Calculated properties

[r2SCAN meta-GGA] Pt2Al3 (P-3m1) (remark: not checked against measurements): bulk ballistic conductance per unit area along [2-1-10] at 300 K = 0.484 ×10¹⁵ S/m²
[r2SCAN meta-GGA] orthorhombic HfSi2 (Cmcm) (remark: not checked against measurements): bulk ballistic conductance per unit area along [001] at 300 K = 0.417 ×10¹⁵ S/m²